We ran transition-state theory on HSE06-D3(BJ)//r2SCAN+rVV10 on the reaction N-AlCl2* + H → N-AlCl* + HCl (ligand's removal by a hydrogen atom; following N-H* + AlCl3 → N-AlCl2* + HCl; the grafted Al is bonded to one N and two NH2 of the surface) on AlN(10-10) with full NH2 coverage of the surface Al sites and full H coverage of the surface N sites (one per site) (periodic surface cell, 0.93 nm²) (remark: not checked against measurements; the products lie above the transition state) and found that its log10 of the reaction rate per free site in s⁻¹ from the gas at 1 Torr and 100 °C is -7.0, its log10 of the reaction rate per free site in s⁻¹ from the gas at 1 Torr and 200 °C is -4.4, its log10 of the reaction rate per free site in s⁻¹ from the gas at 1 Torr and 300 °C is -2.7 and its log10 of the reaction rate per free site in s⁻¹ from the gas at 1 Torr and 400 °C is -1.5. We ran DFT (r2SCAN) on a Zn atom (neighbours O at 1.86, 1.88 and 2.02 Å; H at 1.65 Å; nearest metal Ga at 3.06 Å; 1.65 Å from the defect) at interstitial H (charge 0; as H on metal; nearest metals Zn at 1.6 Å, In at 2.1 Å, Zn at 3.2 Å, In at 3.5 Å and Ga at 3.6 Å) in a-InGaZnO4 (low density, 4.75 g/cc) (remark: a learned potential made the glass; the structure isn't a minimum in HSE06; the isotropic part lacks core polarization; this form is never the stable one in HSE06) and found that its ⁶⁷Zn Fermi contact coupling constant is -78.0 MHz, its ⁶⁷Zn hyperfine tensor eigenvalue closest to zero is -63.0 MHz, its principal value of A(⁶⁷Zn) with the second-largest magnitude is -69.0 MHz and its largest-magnitude principal value of the ⁶⁷Zn hyperfine tensor is -101 MHz. We ran harmonic transition-state theory on RPBE//rev-vdW-DF2 on *COOH → *CO + *OH on the Al-terminated (110) facet of Al3Ta and found that its 200 °C forward rate constant, log10(k/s⁻¹) is 3.6, its 300 °C forward rate constant, log10(k/s⁻¹) is 5.2, its 400 °C forward rate constant, log10(k/s⁻¹) is 6.3 and its log10 of the reverse rate coefficient in s⁻¹ per surface site at 300 °C, for unit coverages of the reacting species is -2.0. We ran HSE06 on r2SCAN geometries on 4H-SiC (space group P6₃mc) with 1.56% of the C atoms replaced by Sb (7.6×10²⁰ cm⁻³) (neutral dopants periodically arranged on hexagonal sites (4 Si neighbors, symmetry 3m), undoped lattice constants from r2SCAN, SOC omitted) (remark: not checked against measurements; another form is close in energy, and other methods may prefer it) and found that its penetration of the Fermi level into the conduction band of the impurity-free host with as many electrons in a uniform positive background is 0.291 eV. When a surface Si atom (bonded to 4 Ni and Si, and to Cl of the adsorbate; 0.1 Å above the adsorbate-free surface's top heavy atom) beside reacted SiH2Cl2 (split into ClH2Si (on Ni and Si) and Cl (on Si)) on bare, unpassivated NiSi(010) (space group No. 62, Pnma setting, b shortest) (coverage 0.89 × 10¹⁴ cm⁻²) is calculated with RPBE ΔSCF on r2SCAN+rVV10 geometries (remark: its lab check passed, but had no case like this; the thin slab distorts; the surface is metastable, as it has a lower form; other products may be lower), the Si 2p3/2 core-electron binding energy (CEBE) from EF on a scale anchored to one measured line is 99.92 eV and the ΔEB(Si 2p3/2) relative to the substrate line is 0.25 eV. We ran DFT-PBEsol on halite-structured GaN with a cation-site Be occupancy of 4.17% and an anion-site O occupancy of 4.17% (zero external stress, random alloy modelled by one Ga46Be2N46O2 SQS) (remark: not checked against measurements) and found that its unit-cell edge length a is 4.217 angstrom. We ran r2SCAN+rVV10 on Al0.67Sc0.33N (wurtzite), La content 16.7% of cation sites ((0001) epitaxial film, -2% biaxial strain, alloy modeled by one Al24Sc16La8N48 SQS) (remark: not checked against measurements) and found that its piezoelectrically stiffened longitudinal sound velocity along the c axis is 7.51 km s⁻¹. When the reaction [C2H3O2]* + Ta(NMe2)5 → NMe2* + [C2H3O2]Ta(NMe2)4* (Ta(NMe2)5 = pentakis(dimethylamido)tantalum) at a full inhibitor layer of acetic acid (bound by AcOH → C2H3O2* + ½ H2; 7.4 per nm²) on bare W(110) (1.48 nm² cell, gas at 10 Pa) is calculated with transition-state theory on r2SCAN+rVV10 (remark: not checked against measurements; a surface atom is drawn up, over an unknown barrier; from a constrained structure, not a true saddle; with estimated vibrations), the base-10 logarithm of the Arrhenius A factor for reaction from the adsorbed precursor state in s⁻¹ at 250 °C is 9.6 and the base-10 logarithm of the unimolecular rate constant from the adsorbed state in s⁻¹ at 250 °C is -66.6. We ran r2SCAN+rVV10 on polar o-ZrO2 with 6.25% of the cations replaced by Si ((111) epitaxial film, +1% biaxial strain, alloy modeled by one Zr30Si2O64 SQS) (remark: the polar phase is strongly distorted) and found that its mass per unit volume is 5.814 g/cc and its effective polar phonon frequency is 286 cm⁻¹. We ran DFT (r2SCAN) on Zr on Ta's site at the stacking fault on (0001) in TaSi2 (P6222) (with a shift of 1/6[2-1-10]) and found that its Bader charge of Zr at the site nearest the fault plane is 1.33 e, its nearest-neighbour distance of Zr at the site closest to the fault plane is 2.674 angstrom, its zirconium Bader net charge away from the fault (bulk-like site) is 1.32 e, its dNN(Zr) far from the fault is 2.641 angstrom and its relaxation volume at a bulk-like site far from the fault plane is 5.5 Å^3. When the gas-phase dissociative electron attachment e⁻ + SiH(NHMe) → Si(NHMe) + H⁻ is calculated with CCSD(T)//ωB97X-D3(BJ) (remark: not checked against measurements), the 0 K thermochemical threshold energy is 2.50 eV. When Ti2Rh (I4/mmm, #139) (Fuchs–Sondheimer p = 0, no grain-boundary scattering, averaged over orientations) is calculated with r2SCAN + spin-orbit coupling + a Boltzmann size-effect model (remark: not checked against measurements; its bulk resistivity comes from a calculation that missed its lab check), the electrical resistivity as a 5 nm thin film at 295 K is 25.4 μΩ-cm, the electrical resistivity as a 10 nm thin film at 295 K is 18.3 μΩ-cm, the electrical resistivity as a 20 nm thin film at 295 K is 14.4 μΩ-cm and the electrical resistivity as a 50 nm thin film at 295 K is 12.0 μΩ-cm. When the complex formed by a substitutional F impurity at the O site and a substitutional Si impurity at the Hf site in ferroelectric orthorhombic HfO2 (lowest-energy configuration for each charge state) is calculated with hybrid DFT (HSE06) (remark: not checked against measurements), the shift of the defect formation energy on -1.5% hydrostatic volume change, q = +1, Fermi level pinned at the valence band maximum is 93 meV, the shift of the defect formation energy on +1.5% hydrostatic volume change, q = +1, Fermi level pinned at the valence band maximum is -107 meV, the E_form(ε_biax = -2%) − E_form(ε_biax = 0), (001) plane, q = +1, EF = EV is 153 meV, the E_form(ε_biax = +2%) − E_form(ε_biax = 0), (001) plane, q = +1, EF = EV is -244 meV, the change in defect formation energy at -1% strain under uniaxial stress along [100], charge state +1, Fermi level at the VBM is 73 meV and the change in defect formation energy at +1% strain under uniaxial stress along [100], charge state +1, Fermi level at the VBM is -82 meV. When migration of the Ru(Ni)–V(Ni) pair in fcc Ni (path: the lowest for long-range travel) is calculated with RPBE, the diffusion barrier is 1.32 eV. We ran rev-vdW-DF2//r2SCAN+rVV10 on the reaction In* + 3 F* + 2 HI(g) → In vacancy + InFI2(g) + 2 HF(g) at a top In atom (originally bonded to 3 O and 3 F) on fluorinated (111) facet of bixbyite In2O3 carrying 3.4 F per square nanometre (1.78 nm^2 surface supercell) (remark: r2SCAN+rVV10 missed its lab check on which materials etch) and found that its ΔE_overall per atom removed is 3.61 eV. When gaseous Co(triaz)3 (triaz: 1,3-diisopropyltriazenido) is calculated with PBE0-D3(BJ), the shortest Co-N distance, centre to ligand is 1.908 angstrom, the maximum Co-N distance between the central atom and its ligands is 1.938 angstrom, the intrinsic atomic orbital (IAO) charge of the central Co atom is 1.07 e and the Bader charge of the central Co atom is 1.33 e. We ran DFT (r2SCAN) on an O atom (bonded to 2 In, 1 Ga and 1 Zn; 3.79 Å from the defect) at an O vacancy holding one H (charge +1; as H on metal; the missing O was bonded to 1 In, 1 Ga and 1 Zn; nearest metals Zn at 1.7 Å, Ga at 2.0 Å, In at 2.6 Å, Ga at 3.1 Å and Ga at 3.2 Å) in amorphous In-Ga-Zn oxide (In:Ga:Zn = 1:3:2) (remark: not checked against measurements; a learned potential made the glass; without the cell's charged background, about 0.2 eV higher per unit of positive charge; with the core hole its sign may differ) and found that its initial-state chemical shift of the O 1s binding energy from its mean in the defect-free film is 0.33 eV and its defect-induced initial-state shift in the O 1s binding energy of the same atom is 0.20 eV. When Sc on Si's site in alpha-quartz SiO2 (P3221) (net spin 2 μB at charge +1 and 1 μB at charge 0, in a metastable form at charge +1) is calculated with DFT (r2SCAN) (remark: the same atoms are lower as another defect; one charge would lose its carrier to a band; such energies were too low in their lab check), the vertical optical emission energy, conduction band to defect, charge +1 before capture is 6.32 eV and the vertical photoionization energy for hole emission from charge state +1 is 0.29 eV. When tetragonal ZrO2:Sc,Ta (P42/nmc, 12.5% Sc and 12.5% Ta relative to all cations) (zero external stress, random alloy modelled by one Zr24Sc4Ta4O64 SQS) is calculated with r2SCAN+rVV10 (remark: not checked against measurements), the BH is 174 GPa and the arithmetic mean of the Voigt and Reuss shear moduli is 53 GPa. We ran hybrid DFT (HSE06) on W in an interstitial position in hexagonal GaN (M_tot = 0 μ_B at q = +4, M_tot = 1 μ_B at q = +3, metastable state at q = +3) (remark: the carrier changes its orbital on the way; from an extrapolated curve; such barriers missed their lab check, and real ones can be far lower) and found that its classical barrier for electron capture at charge state +4 (configuration-coordinate diagram) is 0.21 eV. We ran hybrid DFT (HSE06) on a substitutional Y impurity at the Si site in β-Si3N4 (net magnetization 1 μB (q = 0), 0 μB (q = -1)) (remark: from an extrapolated curve; such barriers missed their lab check, and real ones can be far lower) and found that its classical h⁺ capture barrier (CCD curve crossing, q_initial = -1) is 0.00 eV and its activation barrier for capture of a hole at charge -1, Marcus model is 0.00 eV. We ran HISS on Li on Ga's site in β-Ga2O3 (C2/m) (on the Ga site with 4 O neighbours at a mean 1.84 Å, net spin 1 μB at charge -1 and 0 μB at charge -2, in a metastable form at charge -2) (remark: such barriers missed their lab check, and real ones can be far lower) and found that its classical barrier for electron capture at charge state -1 (configuration-coordinate diagram) is 0.33 eV and its Marcus barrier height for electron trapping at the defect with charge -1 is 0.34 eV. When the gas-phase reaction LaCp2Ph → LaCp2 + Ph is calculated with ωB97M(2)//PBE0-D3(BJ) (remark: not checked against measurements), the bond dissociation enthalpy at 298 K is 331.7 kJ mol⁻¹. We ran PBE0-D3(BJ)//ωB97X-D3(BJ) on the gas-phase dissociative ionization e⁻ + YCl3(SMe2) → YCl2(SMe2)⁺ + Cl + 2 e⁻ (remark: not checked against measurements) and found that its 0 K thermochemical threshold energy is 11.05 eV.